Calculated properties

HSE06 hybrid DFT predicts that a pair made of an O interstitial and S replacing O (O_i–S_O) in α-quartz silicon(IV) oxide in P3221, #154 (charge -1, spin 1/2, about C1 symmetry, nucleus: Si with 4 O at 1.59 to 1.64 Å, 2.89 Å from the atom with the most spin) (remark: this charge is never the stable one; the isotropic part lacks core polarization) has an eigenvalue of A(²⁹Si) closest to zero of 12.0 MHz, a ²⁹Si principal hyperfine coupling constant (intermediate in magnitude) of 13.0 MHz and a largest-magnitude principal component of A(²⁹Si) of 13.2 MHz. r2SCAN meta-GGA gives an O atom (bonded to 4 Zn; 2.93 Å from the defect) at interstitial H (charge -1; as H on metal; nearest metals Zn at 1.7 Å, Zn at 1.8 Å, Zn at 2.7 Å, Zn at 3.0 Å and Zn at 3.3 Å) in Ga-Zn-O in the amorphous phase (Ga:Zn at. ratio 1:2) (remark: not checked against measurements; a learned potential made the glass; usually not the lowest form at this charge; includes a lasting rearrangement of the glass; without the cell's charged background, about 0.2 eV higher per unit of positive charge; with the core hole its sign may differ) an O 1s BE shift (initial state only) vs. mean O BE of the defect-free film of -0.46 eV and a ΔE_B(O 1s, initial state) with respect to the same site in the defect-free cell of 0.14 eV. DFT (PBEsol) predicts that the band of the rock of CH3 bonded to three Mo (the higher in wavenumber of 2 such; one mode per cell) at the reacting site after the step AlMe2(OiPr) → AlMe(OiPr)* + Me* on bare Mo(110) (1.1 nm² cell) (remark: such values missed their lab check in r2SCAN+rVV10; the product may have lower forms) has a harmonic wavenumber of 593 cm^-1. LAK on r2SCAN geometries gives an In atom (bonded to 5 O; to 6 O without the defect; 2.45 Å from the defect) at an O vacancy (charge 0; the missing O was bonded to 2 In and 2 Ga; nearest metals In at 1.9 Å, Ga at 2.1 Å, Ga at 2.2 Å, In at 2.4 Å and Zn at 2.9 Å) in amorphous In-Ga-Zn oxide (In:Ga:Zn = 2:1:2) (remark: such values missed their lab check, which had only other elements; a learned potential made the glass; it may ionize in a larger cell) an indium-115 quadrupolar coupling C_Q of 235 MHz. HSE06 on r2SCAN+rVV10 geometries predicts that ZrO2 in the tetragonal P42/nmc phase with 6.25% tin substitution on the cation sublattice (clamped to the polar phase's (111) plane at +2% biaxial strain, in its own lowest orientation, one quasi-random Zr30Sn2O64 cell) (remark: the same calculation in r2SCAN+rVV10 missed its lab check; the tetragonal cell is distorted, and is tetragonal only on average) has a total energy relative to the ferroelectric orthorhombic (Pca2_1) film of 13.4 meV per formula unit. rev-vdW-DF2//r2SCAN+rVV10 predicts that the etch step (*Ge)SiH2Cl + HF(g) + H2O(g) → *GeH + H2O(g) + SiH2ClF(g) (HF breaking the last Si-Ge back bond, with H2O as the proton's relay) on Ge(111) with a monolayer of H (one on each outermost Ge atom) (1.25 nm² cell) (remark: not checked against measurements) has a pre-reaction coadsorption energy of the two molecules (negative values indicate binding) of -0.76 eV, a reaction energy from separated reactants to separated products of -0.82 eV, a ΔE (separated reactants → adsorbed products) of -1.23 eV and an energy to remove the two co-adsorbed product molecules to the gas phase of 0.42 eV. r2SCAN meta-GGA gives Ti on Zn's site in zinc-blende ZnS in F-43m (net spin 0 μB at charge +2 and 1 μB at charge +1) (remark: such values missed their lab check) a luminescence band width at 0 K for capture of an electron by the defect with charge +2 of 0.27 eV. PBEsol at r2SCAN's lattice predicts that a pair made of Si replacing La and N replacing O (SiLa–NO) in hexagonal lanthanum sesquioxide in P-3m1, #164 (charge 0, at a 4-fold site of O, C1 but nearly Cs symmetry, local vibrational mode: the 3rd highest of 5) (remark: its lab check passed, but had no case like this) has a harmonic wavenumber of 736 cm^-1. r2SCAN+rVV10 gives a parallel bilayer of GaSe-type AlS on GaS in AbbA AbbA stacking (sites lettered from the bottom, anions in capitals, strained to a common lattice) (remark: not checked against measurements) a ΔE_stack w.r.t. AbbA BccB of 59.21 meV per unit cell, a distance from the top atomic plane of the lower layer to the bottom atomic plane of the upper layer of 3.828 angstrom and a Δφ (electrostatic potential in vacuum, above minus below) of 9.2 mV. r2SCAN meta-GGA predicts that a Zn atom (bonded to 4 O; 2.46 Å from the defect) at an O vacancy holding two H (charge +2; as one H on metal and a hydroxyl; the missing O was bonded to 1 Ga and 3 Zn; nearest metals Ga at 1.8 Å, Zn at 1.9 Å, Zn at 2.5 Å, Ga at 3.2 Å and Zn at 3.2 Å) in Ga-Zn-O in the amorphous phase (Ga:Zn at. ratio 1:5) (remark: such values missed their lab check; a learned potential made the glass) has a ⁶⁷Zn NMR quadrupolar coupling parameter C_Q of -27.5 MHz and an asymmetry η_Q of the quadrupole coupling tensor of 0.57. TASK gives interstitial In near the interface of amorphous HfO2 on amorphous In3GaZn2O8 (0.5 Å into the amorphous HfO2 from interface 1, bonded to 5 O at charge +3, bonded to 5 O + 1 Zn at charge +1) (remark: one site in one model; a metastable level in HSE06; includes a wider rearrangement of the stack; the defect moves or rebonds away from this site; not converged with the cell's size; the same calculation in HSE06 missed its lab check) a defect level (+2/+1) above E_V of a-In3GaZn2O8 of 0.74 eV. optB86b-vdW on r2SCAN geometries predicts that Fe diffusion by exchange with a vacancy in trinickel silicide in Pm-3m, #221 (on Ni's site, paired with a vacancy of Ni) (remark: not checked against measurements; an upper bound; activation energies built on it missed their lab check) has an activation energy for migration in three dimensions of 0.99 eV and a highest saddle-point energy for solute jumps, relative to the most stable solute–vacancy pair of 0.74 eV.